First-principles data

HSE06 on r2SCAN geometries run on am-InGaZnO4, In atom (neighbours O at 2.11, 2.16, 2.22 and 2.27 Å; nearest metal In at 3.14 Å; 2.07 Å from the defect) with the most spin in its sphere at an O vacancy (charge +1; the missing O was bonded to 2 In and 2 Zn; nearest metals In at 2.1 Å, Zn at 2.4 Å, In at 2.4 Å, Zn at 2.8 Å and Zn at 3.8 Å) (remark: a learned potential made the glass; it may ionize in a larger cell; this form is never the stable one in HSE06) finished: net s spin on the atom (in its PAW sphere) = 0.169 electrons, net p spin on the atom (in its PAW sphere) = 0.045 electrons, net d spin on the atom (in its PAW sphere) = 0.006 electrons